First-principles data

| Crystal | Case | Functional | Remark | Se 3d XPS chemical shift vs. Se on the Si site (q = 0) [eV] | Final-state screening term in ΔE_B(Se 3d) relative to Se_Si(q = 0) [eV] |
|---|---|---|---|---|---|
| diamond cubic Si | Se-Sn pair (Se_Si–Sn_Si), charge +2, atom: Se with 3 Si at 2.48 Å and 1 Sn at 2.74 Å, part of the defect | r²SCAN ΔSCF | such values missed their lab check, which had only other elements; one k-point can split like atoms by about 0.3 eV; less sure, as charge may have moved towards the hole | 1.18 | 0.14 |